Simulation summary

We ran GFN1-xTB (tight binding) on 6H-silicon carbide (P63mc, No. 186) ([11-20]–[0001] shear strain: +3.6%) (remark: doubtful) and found that its electron effective mass is 0.63 m_0. As measured, unstrained SiC (6H, P63mc) has an electron mass of 0.61 m_e.

When GaAgSeS (I212121, No. 24) is calculated with PBEsol, the electron effective mass is 0.08 m_0.

We ran rSCAN on LiAgS (Cmcm, No. 63) and found that its electron effective mass is 0.36 m_0.

We ran r²SCAN on HgBe3S2Se2 (Pmm2) (+2% biaxial strain in the (010) plane, other dimensions held) and found that its electron effective mass is 0.28 m_0.